gaseous SeMe2 (name: dimethylselenium) was studied in G0W0@ωB97X-D3(BJ)//ωB97X-D3(BJ), where its binding energy of occupied level 1 (counted from the highest, with levels of like energy grouped) equals 8.3 eV, its binding energy of occupied level 2 (counted from the highest, with levels of like energy grouped) equals 11.1 eV, its binding energy of occupied level 3 (counted from the highest, with levels of like energy grouped) equals 12.3 eV, its binding energy of occupied level 4 (counted from the highest, with levels of like energy grouped) equals 14.6 eV, its binding energy of occupied level 5 (counted from the highest, with levels of like energy grouped) equals 15.2 eV and its binding energy of occupied level 6 (counted from the highest, with levels of like energy grouped) equals 19.5 eV.
Within PBEsol on rescaled r²SCAN geometries, N bound to the Al vacancy in Al<sub>3</sub>Nb (I4/mmm, no. 139) (the lowest of the inequivalent Al sites, N next to 3 Al and 2 Nb, including the vacancy's formation, N taken from NH3 with release of H2, removed Al referred to the pure element) (remark: not checked against measurements) is found to have a solution energy (without zero-point energy) of 2.71 eV and a solution energy (with zero-point energy from r2SCAN) of 2.30 eV.
Li/Hf co-doped rocksalt AlN with 8.33% Li and 16.7% Hf on the cation sites (stress-free, one quasi-random Al36Hf8Li4N48 cell) was studied in PBEsol (remark: the same calculation in HSE06 missed its lab check), where its calculated band gap (counting any defect levels) equals 1.53 eV.
Within PBEsol ΔSCF on r²SCAN geometries, Os on Si's site in zinc-blende SiGe (F-43m) (an ordered alloy, charge 0, atom: Si with 4 Ge at 2.40 to 2.42 Å, 3.9 Å from the defect) (remark: such values missed their lab check; metastable, as the same atoms form a lower defect; one k-point can split like atoms by about 0.3 eV; the frozen core may make Si's shifts 10 to 20% too large) is found to have a core-level Si 2p binding-energy shift (relative to the perfect crystal) of -0.10 eV.